{"formula": "Al12Co7", "sg": "P-1, No. 2", "case": "(0 1 0) slab, Al termination above Al and Co and, on the other side, Al termination above CoAl", "xc": "DFT-r2SCAN", "surface energy γ̄ (mean of top and bottom surfaces) [J/m^2]": 2.01, "isotropic part of the mean tensile surface stress [N/m]": 1.9}
{"formula": "Mg5N8Ta3", "sg": "R-3m, No. 166", "case": "(01-12) slab, Mg2Ta2N4 termination above Mg3TaN4 and, on the other side, Mg3TaN4 termination above Mg2Ta2N4", "xc": "DFT-r2SCAN", "surface energy γ̄ (mean of top and bottom surfaces) [J/m^2]": 1.28, "isotropic part of the mean tensile surface stress [N/m]": 3.2}
{"formula": "Cr3InTe8V", "sg": "R3m, No. 160", "case": "(10-11) slab, Cr termination above 3 Te and, on the other side, In termination above 4 Te", "xc": "r2SCAN+rVV10", "surface energy γ̄ (mean of top and bottom surfaces) [J/m^2]": 0.53, "isotropic part of the mean tensile surface stress [N/m]": 0.2}
{"formula": "AlPdSr2", "sg": "R3m, No. 160", "case": "(0001) slab, Sr termination above PdAl", "xc": "r2SCAN+rVV10", "surface energy γ̄ (mean of top and bottom surfaces) [J/m^2]": 0.35, "cleavage energy [meV/Å^2]": 43.2, "isotropic part of the mean tensile surface stress [N/m]": -0.6}
{"formula": "Ca4Ag3Bi", "sg": "R-3m", "case": "(10-11) surface, ending in Ag over Ca and, on the other side, ending in Ca over Ag", "xc": "DFT-r2SCAN", "surface energy γ̄ (mean of top and bottom surfaces) [J/m^2]": 0.77, "isotropic part of the mean tensile surface stress [N/m]": 0.3}
{"formula": "AlFe2", "sg": "P-3m1, No. 164", "case": "(0001) slab, Fe termination above Fe and, on the other side, Al termination above Fe", "xc": "DFT-r2SCAN", "surface energy γ̄ (mean of top and bottom surfaces) [J/m^2]": 2.51, "isotropic part of the mean tensile surface stress [N/m]": 0.8}
{"formula": "CuIn", "sg": "P6/mmm", "case": "(10-10) surface, ending in In over 2 Cu and, on the other side, ending in CuIn over In", "xc": "DFT-r2SCAN", "surface energy γ̄ (mean of top and bottom surfaces) [J/m^2]": 0.94, "isotropic part of the mean tensile surface stress [N/m]": 1.0}
{"formula": "Ce4Tm11S22", "sg": "C2/m", "case": "(001) surface, ending in half a plane of S over S and S and, on the other side, ending in half a plane of S over S and 2 S", "xc": "DFT-r2SCAN", "surface energy γ̄ (mean of top and bottom surfaces) [J/m^2]": 0.78, "isotropic part of the mean tensile surface stress [N/m]": 1.4}
{"formula": "CuInSSe", "sg": "Cc, No. 9", "case": "(1 1 -1) slab, Cu termination above Se and, on the other side, Se termination above In", "xc": "DFT-r2SCAN", "surface energy γ̄ (mean of top and bottom surfaces) [J/m^2]": 0.46, "isotropic part of the mean tensile surface stress [N/m]": 0.2}
{"formula": "Ag2CdSe4Sn", "sg": "I-42m, No. 121", "case": "(1 0 3) slab, Se termination above Sn and, on the other side, Ag termination above Se", "xc": "r2SCAN+rVV10", "surface energy γ̄ (mean of top and bottom surfaces) [J/m^2]": 0.47, "isotropic part of the mean tensile surface stress [N/m]": 0.4}
{"formula": "cubic Laves phase Al2La", "case": "(1 1 1) slab, Al termination above La and, on the other side, La termination above 3 Al", "xc": "DFT-r2SCAN", "surface energy γ̄ (mean of top and bottom surfaces) [J/m^2]": 1.24, "isotropic part of the mean tensile surface stress [N/m]": 2.3}
{"formula": "Ru4Ti3Zn", "sg": "R-3m, No. 166", "case": "(10-11) slab, Zn termination above Ru and, on the other side, Ru termination above Ti, Ru, Ti, Ru and Ti", "xc": "DFT-r2SCAN", "surface energy γ̄ (mean of top and bottom surfaces) [J/m^2]": 2.65, "isotropic part of the mean tensile surface stress [N/m]": 2.1}
{"formula": "Au2CaGa4Y", "sg": "Amm2, No. 38", "case": "(0 1 1) slab, Y termination above Au and, on the other side, Ca termination above Au", "xc": "DFT-r2SCAN", "surface energy γ̄ (mean of top and bottom surfaces) [J/m^2]": 1.15, "isotropic part of the mean tensile surface stress [N/m]": 1.3}
{"formula": "Ga12PtTb4", "sg": "Im-3m, No. 229", "case": "(1 0 0) slab, PtGa8 termination above Ga and, on the other side, Ga termination above Tb4Ga2", "xc": "DFT-r2SCAN", "surface energy γ̄ (mean of top and bottom surfaces) [J/m^2]": 1.20, "isotropic part of the mean tensile surface stress [N/m]": 1.0}
{"formula": "NiAs-type VP", "sg": "P63/mmc", "case": "(10-11) surface, ending in V over P and, on the other side, ending in P over V", "xc": "DFT-r2SCAN", "surface energy γ̄ (mean of top and bottom surfaces) [J/m^2]": 2.03, "isotropic part of the mean tensile surface stress [N/m]": 0.6}
{"formula": "WNi6Ga", "sg": "P4/mmm", "case": "(001) surface, ending in 2 Ni over WNi and, on the other side, ending in NiGa over 2 Ni", "xc": "DFT-r2SCAN", "surface energy γ̄ (mean of top and bottom surfaces) [J/m^2]": 2.13, "isotropic part of the mean tensile surface stress [N/m]": 2.4}
{"formula": "La2Co3NiP4", "sg": "P-4m2", "case": "(101) surface, ending in half a plane of La over NiP and, on the other side, ending in half a plane of La over CoP", "xc": "DFT-r2SCAN", "surface energy γ̄ (mean of top and bottom surfaces) [J/m^2]": 1.37, "isotropic part of the mean tensile surface stress [N/m]": 1.7}
{"formula": "Ni2SiTa3", "sg": "Fd-3m, No. 227", "case": "(1 1 1) slab, 3 Ta termination above Si and, on the other side, 3 Ni termination above 3 Ta", "xc": "DFT-r2SCAN", "surface energy γ̄ (mean of top and bottom surfaces) [J/m^2]": 2.83, "isotropic part of the mean tensile surface stress [N/m]": 2.5}
{"formula": "DyCuPb", "sg": "P63mc", "case": "(10-12) surface, ending in half a plane of Cu over Pb", "xc": "DFT-r2SCAN", "surface energy γ̄ (mean of top and bottom surfaces) [J/m^2]": 1.16, "isotropic part of the mean tensile surface stress [N/m]": 0.8}
{"formula": "SSb2", "sg": "P-3m1, No. 164", "case": "(0001) slab, Sb termination above Sb and Sb and, on the other side, S termination above Sb", "xc": "r2SCAN+rVV10", "surface energy γ̄ (mean of top and bottom surfaces) [J/m^2]": 0.21, "cleavage energy [meV/Å^2]": 25.7, "isotropic part of the mean tensile surface stress [N/m]": 0.6}
{"formula": "Au2BaSn2", "sg": "P4/nmm, No. 129", "case": "(0 0 1) slab, Ba termination above Sn and, on the other side, Au termination above 2 Sn", "xc": "DFT-r2SCAN", "surface energy γ̄ (mean of top and bottom surfaces) [J/m^2]": 0.84, "isotropic part of the mean tensile surface stress [N/m]": -0.3}
{"formula": "BCuSSe", "sg": "I212121, No. 24", "case": "(0 1 1) slab, S termination above B and, on the other side, Cu termination above Se", "xc": "DFT-r2SCAN", "surface energy γ̄ (mean of top and bottom surfaces) [J/m^2]": 0.47, "energy separation of unfilled surface states below the conduction-band bottom [eV]": 0.19, "isotropic part of the mean tensile surface stress [N/m]": -0.3}
{"formula": "AgPdSc4Zn2", "sg": "R-3m, No. 166", "case": "(10-11) slab, Ag termination above Sc and, on the other side, Sc termination above Zn, Sc and Pd", "xc": "DFT-r2SCAN", "surface energy γ̄ (mean of top and bottom surfaces) [J/m^2]": 1.55, "isotropic part of the mean tensile surface stress [N/m]": 1.1}
{"formula": "BaAu2SiTe4", "sg": "I222", "case": "(011) surface, ending in half a plane of Ba over Te", "xc": "r2SCAN+rVV10", "surface energy γ̄ (mean of top and bottom surfaces) [J/m^2]": 0.42, "isotropic part of the mean tensile surface stress [N/m]": 0.2}
{"formula": "In5LaPd", "sg": "P4/mmm, No. 123", "case": "(0 0 1) slab, 2 In termination above Pd and, on the other side, LaIn termination above 2 In", "xc": "DFT-r2SCAN", "surface energy γ̄ (mean of top and bottom surfaces) [J/m^2]": 0.79, "isotropic part of the mean tensile surface stress [N/m]": 1.3}
{"formula": "Ag2F5Zn", "sg": "Cc, No. 9", "case": "(0 0 1) slab, F termination above Zn and, on the other side, Ag termination above F", "xc": "DFT-r2SCAN", "surface energy γ̄ (mean of top and bottom surfaces) [J/m^2]": 0.40, "isotropic part of the mean tensile surface stress [N/m]": 0.0}
{"formula": "Mo3Nb2Ta", "sg": "P4/mmm, No. 123", "case": "(0 0 1) slab, a half-occupied layer of Nb termination above Mo and Ta and, on the other side, a half-occupied layer of Nb termination above Mo and Nb", "xc": "DFT-r2SCAN", "surface energy γ̄ (mean of top and bottom surfaces) [J/m^2]": 3.39, "isotropic part of the mean tensile surface stress [N/m]": 2.2}
{"formula": "Ag3Se2TaTe2", "sg": "Cmm2, No. 35", "case": "(0 0 1) slab, a half-occupied layer of Ag termination above 2 Se and, on the other side, a half-occupied layer of Ag termination above 2 Te", "xc": "r2SCAN+rVV10", "surface energy γ̄ (mean of top and bottom surfaces) [J/m^2]": 0.41, "energy separation of unfilled surface states below the conduction-band bottom [eV]": 0.32, "isotropic part of the mean tensile surface stress [N/m]": 0.1}
{"formula": "Y2Zn2Zr3", "sg": "R3m, No. 160", "case": "(0001) slab, Y termination above 2 Zr and, on the other side, Zn termination above Y", "xc": "DFT-r2SCAN", "surface energy γ̄ (mean of top and bottom surfaces) [J/m^2]": 1.28, "isotropic part of the mean tensile surface stress [N/m]": 0.6}
{"formula": "Cu2HgSe2SnTe2", "sg": "C2, No. 5", "case": "(1 1 0) slab, a half-occupied layer of Se termination above Hg and, on the other side, a half-occupied layer of Se termination above Cu, Se and Sn", "xc": "r2SCAN+rVV10", "surface energy γ̄ (mean of top and bottom surfaces) [J/m^2]": 0.57, "isotropic part of the mean tensile surface stress [N/m]": 0.2}
{"formula": "AlAu2Zr", "sg": "Fm-3m, No. 225", "case": "(1 1 1) slab, Al termination above Au and, on the other side, Au termination above Zr", "xc": "DFT-r2SCAN", "surface energy γ̄ (mean of top and bottom surfaces) [J/m^2]": 1.25, "isotropic part of the mean tensile surface stress [N/m]": 2.7}
{"formula": "Co5Y", "sg": "P6/mmm, No. 191", "case": "(0001) slab, 3 Co termination above YCo2 and, on the other side, YCo2 termination above 3 Co", "xc": "DFT-r2SCAN", "surface energy γ̄ (mean of top and bottom surfaces) [J/m^2]": 2.24, "isotropic part of the mean tensile surface stress [N/m]": 0.4}